Computed values

PBEsol on HSE06 geometries gives C on O's site next to W on Hf's site in HfZrO4 (space group Pc) (polar orthorhombic phase, Hf and Zr in alternate (001) planes, charge -1, spin 1/2, on the O site with 1 Hf and 2 Zr at a mean 2.11 Å, about C1 symmetry, nucleus: Zr with 7 O at 2.04 to 2.24 Å, 3.41 Å from the atom with the most spin) (remark: hardly checked against measurements for such a metal; the isotropic part lacks core polarization) a ⁹¹Zr anisotropic hyperfine coupling constant b (A∥ = a + 2b) of 0.69 MHz. HSE06 gives a complex of Cl at the O position and a vacancy on the O sublattice (Cl_O–V_O) in baddeleyite (zirconium dioxide) (charge 0, spin 1/2, on the O site with 3 Zr at a mean 2.09 Å and the O site with 3 Zr at a mean 2.09 Å, about C1 symmetry, nucleus: Zr with 7 O at 2.06 to 2.25 Å, 3.36 Å from the atom with the most spin) (remark: hardly checked against measurements for such a metal; the orbital term is left out, and may be large; the isotropic part lacks core polarization) a ⁹¹Zr anisotropic hyperfine coupling constant b (A∥ = a + 2b) of 0.67 MHz.